Formula & Space group & Method & Result \\
\hline
Sc2InSn2 & P4/mbm & r2SCAN & density ρ 6.15 g/cm^3 \\
SnSbTe$_{4}$ & C2/m & r²SCAN+rVV10 & density ρ 6.66 g/cm^3 \\
Sr2YCu2FeO7 & Ima2 & r²SCAN+U & 2p orbital population per O atom (occupied states) 5.2; occupied O 2p band center relative to the valence band maximum -2.57 eV \\
Li5AsS4Br2 & Amm2 & r2SCAN & electron density-of-states effective mass 1.7 m_e; conduction-band effective DOS at 300 K 5.3e+19 per cm³; spacing of the two lowest CBs 1.86 eV; m$_{h}$ 1.9 m_e; density-of-states mass m$_{d}$* for holes 2.9 m_e; effective DOS N$_{v}$ (T = 300 K) 1.2e+20 per cm³ \\